Calculated properties

crystal & space group & method & result & expt. \\
\hline
triclinic CsRuClO$_{6}$ & P$\bar{1}$ & r²SCAN & volume 21.7 Å³/atom & - \\
triclinic lithium iron fluorosulfate & P1 & r2SCAN+U & volume 11.1 Å³/atom & - \\
SrO2 & Cmmm & r²SCAN & density 4.37 g/cm³; energy above competing phases 130 meV/atom; cohesive energy 4.46 eV/atom & SrO2 (tetragonal, I4/mmm): density 4.78 g/cm³ (298 K) \\
monoclinic FeNi$_{4}$SbTe$_{2}$ & Pc & r²SCAN & calculated band gap 0.00 eV & - \\